DFT results

## the gas-phase reaction FeCp(SiH3)(CO)2 → FeCp(CO)2 + SiH3
ωB97M(2)//PBE0-D3(BJ) results
remark: not checked against measurements; far from the other functionals
bond dissociation enthalpy, ΔH_298: 341.8 kJ mol⁻¹

## gas-phase reaction CoCl3 → CoCl2 + Cl
r2SCAN-D4//PBE0-D3(BJ) results
bond dissociation enthalpy, ΔH_298: 244.1 kJ mol⁻¹

## gas-phase reaction TeH(OtBu) → TeH + OtBu
PBE0-D3(BJ) results
remark: not checked against measurements; spin-orbit coupling is treated only roughly
bond dissociation enthalpy, ΔH_298: 195.5 kJ mol⁻¹
entropy change of the reaction at 298 K and 1 bar: 150 J/(mol K)

## the gas-phase reaction Zr(NMe2)2 → Zr(NMe2) + NMe2
PBE0-D3(BJ) results
remark: not checked against measurements; a ground state's spin is unsure
bond dissociation enthalpy, ΔH_298: 377.4 kJ mol⁻¹
entropy change of the reaction at 298 K and 1 bar: 186 J/(mol K)

## gas-phase reaction IrBr4 → IrBr3 + Br
ωB97M-V//PBE0-D3(BJ) results
remark: not checked against measurements; unsure, as CCSD(T) disagrees; a ground state's spin is unsure
bond dissociation enthalpy, ΔH_298: 161.8 kJ mol⁻¹
reaction Gibbs free energy at 298 K and 1 bar: 123 kJ mol⁻¹
reaction Gibbs free energy at 500 K and 1 bar: 95 kJ mol⁻¹
reaction Gibbs free energy at 700 K and 1 bar: 67 kJ mol⁻¹

## gas-phase reaction ZrCp2H2 → ZrCp2H + H
ωB97M-V//PBE0-D3(BJ) results
remark: not checked against measurements
bond dissociation enthalpy, ΔH_298: 288.2 kJ mol⁻¹
reaction Gibbs free energy at 298 K and 1 bar: 250 kJ mol⁻¹
reaction Gibbs free energy at 500 K and 1 bar: 223 kJ mol⁻¹
reaction Gibbs free energy at 700 K and 1 bar: 196 kJ mol⁻¹

## gas-phase reaction SiCl2(OH2) → SiCl2 + H2O
PBE0-D3(BJ) results
remark: not checked against measurements
bond dissociation enthalpy, ΔH_298: 50.5 kJ mol⁻¹
entropy change of the reaction at 298 K and 1 bar: 132 J/(mol K)

## gas-phase reaction Zr(OSiMe3)4 → Zr(OSiMe3)3 + OSiMe3
PBE0-D3(BJ) results
remark: not checked against measurements
bond dissociation enthalpy, ΔH_298: 551.3 kJ mol⁻¹
entropy change of the reaction at 298 K and 1 bar: 215 J/(mol K)

## gas-phase reaction TiBr(OMe)3 → TiBr(OMe)2 + OMe
ωB97M(2)//PBE0-D3(BJ) results
remark: not checked against measurements
bond dissociation enthalpy, ΔH_298: 394.9 kJ mol⁻¹

## gas-phase reaction MoCl4(OiPr) → MoCl4 + OiPr
ωB97M(2)//PBE0-D3(BJ) results
remark: not checked against measurements
bond dissociation enthalpy, ΔH_298: 256.4 kJ mol⁻¹

## gas-phase reaction GeMe2(OMe)2 → GeMe2(OMe) + OMe
r2SCAN-D4//PBE0-D3(BJ) results
remark: not checked against measurements
bond dissociation enthalpy, ΔH_298: 365.1 kJ mol⁻¹

## gas-phase reaction Fe(iPr-amd)2 → Fe(iPr-amd) + iPr-amd, iPr-amd: N,N'-diisopropylacetamidinato
PBE0-D3(BJ) results
remark: not checked against measurements; a ground state's spin is unsure
bond dissociation enthalpy, ΔH_298: 405.3 kJ mol⁻¹
entropy change of the reaction at 298 K and 1 bar: 214 J/(mol K)

## gas-phase reaction BMe2(OEt) → BMe(OEt) + Me
ωB97M-V//PBE0-D3(BJ) results
remark: not checked against measurements
bond dissociation enthalpy, ΔH_298: 436.2 kJ mol⁻¹
reaction Gibbs free energy at 298 K and 1 bar: 386 kJ mol⁻¹
reaction Gibbs free energy at 500 K and 1 bar: 351 kJ mol⁻¹
reaction Gibbs free energy at 700 K and 1 bar: 316 kJ mol⁻¹

## gas-phase reaction InMe2(Me-amd) → InMe2 + Me-amd, Me-amd: N,N'-dimethylacetamidinato
ωB97M(2)//PBE0-D3(BJ) results
remark: not checked against measurements
bond dissociation enthalpy, ΔH_298: 363.6 kJ mol⁻¹

## gas-phase reaction MoHF5 → MoF5 + H
PBE0-D3(BJ) results
remark: not checked against measurements
bond dissociation enthalpy, ΔH_298: 113.7 kJ mol⁻¹
entropy change of the reaction at 298 K and 1 bar: 127 J/(mol K)

## gas-phase reaction BCl2 → BCl + Cl
r2SCAN-D4//PBE0-D3(BJ) results
remark: not checked against measurements
bond dissociation enthalpy, ΔH_298: 380.8 kJ mol⁻¹

## gas-phase reaction Ga(CH2tBu)Cl2 → GaCl2 + CH2tBu
PBE0-D3(BJ) results
remark: not checked against measurements
bond dissociation enthalpy, ΔH_298: 296.6 kJ mol⁻¹
entropy change of the reaction at 298 K and 1 bar: 196 J/(mol K)

## gas-phase reaction CoCp(CO)(N2) → CoCp(CO) + N2
CCSD(T)//PBE0-D3(BJ) results
remark: a ground state's spin is unsure; a large T1 diagnostic
bond dissociation enthalpy, ΔH_298: 67.1 kJ mol⁻¹

## gas-phase reaction Hf(OMe)3(SH) → Hf(OMe)3 + SH
ωB97M-V//PBE0-D3(BJ) results
remark: not checked against measurements
bond dissociation enthalpy, ΔH_298: 401.2 kJ mol⁻¹
reaction Gibbs free energy at 298 K and 1 bar: 349 kJ mol⁻¹
reaction Gibbs free energy at 500 K and 1 bar: 311 kJ mol⁻¹
reaction Gibbs free energy at 700 K and 1 bar: 274 kJ mol⁻¹

## gas-phase reaction Sn(guan)2 → Sn(guan) + guan, guan: N,N'-diisopropyl-2-dimethylamidoguanidinato
ωB97M(2)//PBE0-D3(BJ) results
remark: not checked against measurements
bond dissociation enthalpy, ΔH_298: 305.9 kJ mol⁻¹

## gas-phase reaction TiCpCl3 → TiCl3 + Cp
ωB97M-V//PBE0-D3(BJ) results
remark: not checked against measurements; unsure, as CCSD(T) disagrees
bond dissociation enthalpy, ΔH_298: 289.5 kJ mol⁻¹
reaction Gibbs free energy at 298 K and 1 bar: 224 kJ mol⁻¹
reaction Gibbs free energy at 500 K and 1 bar: 180 kJ mol⁻¹
reaction Gibbs free energy at 700 K and 1 bar: 138 kJ mol⁻¹

## gas-phase reaction SiMe3(OSiH3) → SiMe2(OSiH3) + Me
PBE0-D3(BJ) results
bond dissociation enthalpy, ΔH_298: 379.6 kJ mol⁻¹
entropy change of the reaction at 298 K and 1 bar: 170 J/(mol K)

## gas-phase reaction Fe(acnac)3 → Fe(acnac)2 + acnac, acnac: 4-methylamino-3-penten-2-onato
ωB97M-V//PBE0-D3(BJ) results
remark: not checked against measurements; the functionals disagree widely; a ground state's spin is unsure
bond dissociation enthalpy, ΔH_298: 188.0 kJ mol⁻¹
reaction Gibbs free energy at 298 K and 1 bar: 104 kJ mol⁻¹
reaction Gibbs free energy at 500 K and 1 bar: 49 kJ mol⁻¹
reaction Gibbs free energy at 700 K and 1 bar: -5 kJ mol⁻¹

## gas-phase reaction Hf(NMe2)(OMe)3 → Hf(OMe)3 + NMe2
ωB97M(2)//PBE0-D3(BJ) results
remark: not checked against measurements
bond dissociation enthalpy, ΔH_298: 376.1 kJ mol⁻¹

## gas-phase reaction BH3(NHMe2) → BH3 + HNMe2
PBE0-D3(BJ) results
remark: this method missed its lab check
bond dissociation enthalpy, ΔH_298: 161.6 kJ mol⁻¹
entropy change of the reaction at 298 K and 1 bar: 155 J/(mol K)

## gas-phase reaction In(SiH3)Cl2 → In(SiH3)Cl + Cl
ωB97M(2)//PBE0-D3(BJ) results
remark: not checked against measurements
bond dissociation enthalpy, ΔH_298: 384.5 kJ mol⁻¹

## gas-phase reaction SbCl2 → SbCl + Cl
r2SCAN-D4//PBE0-D3(BJ) results
bond dissociation enthalpy, ΔH_298: 320.9 kJ mol⁻¹

## gas-phase reaction NbF5(thf) → NbF5 + THF, thf: tetrahydrofuran
CCSD(T)//PBE0-D3(BJ) results
remark: not checked against measurements
bond dissociation enthalpy, ΔH_298: 119.7 kJ mol⁻¹

## gas-phase reaction Fe(iPrCp)2 → Fe(iPrCp) + iPrCp
CCSD(T)//PBE0-D3(BJ) results
remark: not checked against measurements; a ground state's spin is unsure
bond dissociation enthalpy, ΔH_298: 498.1 kJ mol⁻¹

## gas-phase reaction ZrCl3Br → ZrCl2Br + Cl
r2SCAN-D4//PBE0-D3(BJ) results
remark: not checked against measurements
bond dissociation enthalpy, ΔH_298: 480.7 kJ mol⁻¹

## gas-phase reaction GaH2(SH) → GaH2 + SH
ωB97M-V//PBE0-D3(BJ) in PySCF results
remark: not checked against measurements
bond dissociation enthalpy, ΔH_298: 371.0 kJ mol⁻¹

## gas-phase reaction Si(NMe2)2(OH)2 → Si(NMe2)2(OH) + OH
PBE0-D3(BJ) results
remark: not checked against measurements
bond dissociation enthalpy, ΔH_298: 537.5 kJ mol⁻¹
entropy change of the reaction at 298 K and 1 bar: 165 J/(mol K)